Calculated properties

bare GaAs(110) surface, F atom (bonded to Ga of the surface; one of 2 alike) of reacted SF6 (split into F3S (with no bond to the surface) and 3 × F (on Ga)), adsorbed at an areal density of 0.74/nm² by PBEsol ΔSCF on r2SCAN+rVV10 geometries (remark: not checked against measurements; other products may be lower) -> F 1s binding energy shift relative to F bonded to S in gas-phase SF6 -5.36 eV
vertical stack of monolayer PtSe2 (top) and polar monolayer CuBiP2S6 (bottom), √3×√3/1×1 supercell, twist angle 30°, polar layer strained to match, its polarization pointing away from PtSe2, which is on its Cu-free side by rev-vdW-DF2 (remark: not checked against measurements) -> PtSe2 VBM with respect to the vacuum level below the polar layer -5.533 eV, conduction band discontinuity, Ec(PtSe2) − Ec(polar layer) 0.026 eV, conduction band minimum of PtSe2 relative to the vacuum level below the polar layer -4.263 eV
rutile TiO2 (P42/mnm), Mg on Ti's site next to interstitial H, charge -1, C1 symmetry, local vibrational mode: the 2nd highest of 2, a bend or wag of H across its bond to O by RPBE at r2SCAN's lattice (remark: the perfect host has unstable modes in r2SCAN) -> harmonic vibrational wavenumber 1027 cm^-1
α-cristobalite SiO2(101) surface with 4.9 single silanol groups per nm², band of the O-H stretch of weakly hydrogen-bonded OH bonded to Si (the lower in wavenumber of 2 such; one mode per cell) at the reacting site before the step O-HfCl3* + glycol → O-HfCl2(OCH2CH2OH)* + HCl (earlier: HfCl4 binds at O-H and loses Cl as HCl), supercell cross-section 1.6 nm² by r2SCAN+rVV10 (remark: such values missed their lab check in r2SCAN+rVV10) -> ω_harm 3706 cm^-1, harmonic vibrational frequency upon H-to-D isotopic substitution 2699 cm^-1